Computed values

Q: What does rev-vdW-DF2 give for Cl loss from SiBr2Cl2* to give SiBr2Cl* and Cl* on Si-terminated C49-TiSi2(021) (a axis shortest, b axis longest) (remark: not checked against measurements)?
A: The reaction energy E_rxn, non-interacting separate adsorbates is -1.25 eV.

Task: estimate the ωB97M-V//ωB97X-D3(BJ) result for gaseous Rh(O)H⁺ (cation of: hydridooxorhodium).
Answer: ground-state multiplicity 4